Formula, Symmetry, Functional, Result
La2VO5, P-1, r²SCAN+U, magnetic moment 0.0 μB per atom
ordered Mg0.5Zn0.5Mn, F-43m, r²SCAN, shear modulus 43 GPa; Young's modulus 107 GPa